DFT results

- cubic lead(111)/cubic titanium nitride (100): r²SCAN+rVV10 ideal work of separation (W_sep) 0.850 J/m2, shortest nearest-neighbour distance across the interface 3.08 angstrom, contact potential 0.829 eV
- orthorhombic nickel monosilicide (001)/cubic scandium oxide (110): r²SCAN+rVV10 (remark: this method failed a lab check: work of separation) ideal work of separation (W_sep) 2.13 J/m2
- hexagonal ruthenium(0001)/rhombohedral strontium nitride iodide (0001): r²SCAN+rVV10 (remark: this method failed a lab check: work of separation) ideal work of separation (W_sep) 0.591 J/m2
- P21 HfZrO4(001) [ferroelectric hafnia (100)] on R-3m CdCN2(01-12): r²SCAN+rVV10 ideal work of separation (W_sep) 0.995 J/m2, shortest nearest-neighbour distance across the interface 2.16 angstrom, interface dipole potential 0.920 eV
- cubic Nb3Te(100)/orthorhombic antimony trisulfide (100): r²SCAN+rVV10 (remark: this method failed a lab check: work of separation) ideal work of separation (W_sep) 2.87 J/m2
- Sr-terminated strontium zirconate (101)/zinc(0001) interface: r²SCAN+rVV10 (remark: this method failed a lab check: a work of adhesion's change between two substrates) separation work 0.910 J/m2, effective work of adhesion min(W_sep, 2γ_metal) 0.910 J/m2, contact angle (CA) 54.8 °
- cubic gold(111)/cubic ErNiSb(110): r²SCAN+rVV10 (remark: this method failed a lab check: work of separation) ideal work of separation (W_sep) 2.20 J/m2
- P63/mmc Cd(0001) on Pnma LaBO3(101): r²SCAN+rVV10 (remark: this method failed a lab check: work of separation) ideal work of separation (W_sep) 0.571 J/m2
- tetragonal NdSF(001)/tetragonal copper indium diselenide (110): r²SCAN+rVV10 ideal work of separation (W_sep) 0.701 J/m2, shortest nearest-neighbour distance across the interface 2.27 angstrom, interface dipole potential -0.248 eV
- TiO2-terminated barium titanate (001)/niobium(110) interface: r²SCAN+rVV10 (remark: this method failed a lab check: a work of adhesion's change between two substrates) separation work 3.13 J/m2, effective work of adhesion min(W_sep, 2γ_metal) 3.13 J/m2, contact angle (CA) 74.8 °
- cubic indium phosphide (111)B/orthorhombic SrCaGe(001): r²SCAN+rVV10 ideal work of separation (W_sep) 1.53 J/m2, shortest nearest-neighbour distance across the interface 2.54 angstrom, interface dipole potential 1.31 eV
- cubic tantalum carbide (100)/tetragonal iridium oxide (110): r²SCAN+rVV10 ideal work of separation (W_sep) 2.92 J/m2, shortest nearest-neighbour distance across the interface 1.97 angstrom, contact potential -2.38 eV
- Im-3m V(100) on Amm2 BaTiO3(100): r²SCAN+rVV10 (remark: this method failed a lab check: work of separation) ideal work of separation (W_sep) 3.86 J/m2
- rhombohedral CaMgC2O6(10-14)/cubic barium telluride (100): r²SCAN+rVV10 ideal work of separation (W_sep) 0.648 J/m2, shortest nearest-neighbour distance across the interface 2.71 angstrom, interface dipole potential 0.151 eV
- tetragonal strontium tungstate (001)/titanium dioxide (112) [I4_1/amd]: r²SCAN+rVV10 ideal work of separation (W_sep) 1.31 J/m2, shortest nearest-neighbour distance across the interface 2.19 angstrom, interface dipole potential -1.26 eV
- rhombohedral strontium orthovanadate (01-12)/tetragonal Si3Ge(112) [diamond structure (110)]: r²SCAN+rVV10 ideal work of separation (W_sep) 1.33 J/m2, shortest nearest-neighbour distance across the interface 1.74 angstrom, interface dipole potential -2.07 eV
- P6/mmm NdGa2(0001) on P63mc CdSe(0001)B, fit 3: r²SCAN+rVV10 (remark: this method failed a lab check: work of separation) ideal work of separation (W_sep) 2.47 J/m2
- hexagonal MgMoN2(0001)/tetragonal magnesium fluoride (110): r²SCAN+rVV10 ideal work of separation (W_sep) 0.791 J/m2, shortest nearest-neighbour distance across the interface 1.94 angstrom, interface dipole potential -0.0757 eV
- orthorhombic osmium diantimonide (010)/cubic cuprous oxide (110): r²SCAN+rVV10 ideal work of separation (W_sep) 1.18 J/m2, shortest nearest-neighbour distance across the interface 2.21 angstrom, interface dipole potential 0.379 eV
- trigonal Ba5Nb4O15(0001)/rhombohedral molybdenum disulfide (0001): r²SCAN+rVV10 ideal work of separation (W_sep) 0.382 J/m2, shortest nearest-neighbour distance across the interface 3.49 angstrom, interface dipole potential -0.564 eV
- orthorhombic zirconium disilicide (021)/hexagonal pentatitanium trisilicide (10-11): r²SCAN+rVV10 ideal work of separation (W_sep) 3.26 J/m2, shortest nearest-neighbour distance across the interface 2.24 angstrom, contact potential 1.33 eV
- monoclinic manganese phosphorus trisulfide (001)/hexagonal molybdenum diselenide (0001): r²SCAN+rVV10 ideal work of separation (W_sep) 0.341 J/m2, shortest nearest-neighbour distance across the interface 3.78 angstrom, interface dipole potential -0.145 eV
- monoclinic molybdenum dioxide (010)/orthorhombic barium carbonate (001): r²SCAN+rVV10 (remark: this method failed a lab check: work of separation) ideal work of separation (W_sep) 0.339 J/m2
- cubic scandium monoselenide (100)/tetragonal tungsten trioxide (001): r²SCAN+rVV10 (remark: this method failed a lab check: work of separation) ideal work of separation (W_sep) 1.61 J/m2